First-principles data

formula, space group, method, E_form [eV atom⁻¹]
copper thorium telluride (CuTh2Te6), Pm, r²SCAN+rVV10, -1.02